{"formula": "MgB₂C₂", "sg": "Cmce", "xc": "r2SCAN+rVV10", "cell volume per atom [Å³/atom]": 9.5}
{"formula": "GeTaN₃", "sg": "Cc", "xc": "DFT-r2SCAN", "cell volume per atom [Å³/atom]": 16.2}
{"formula": "MgCo₂Si₄O₁₀F₂", "sg": "C2/m", "xc": "r2SCAN+U+rVV10", "calculated energy band gap [eV]": 3.51}
{"formula": "Sr₂IrSiSe₆", "sg": "P2₁", "xc": "DFT-r2SCAN", "formation energy from the elements [eV/atom]": -1.19}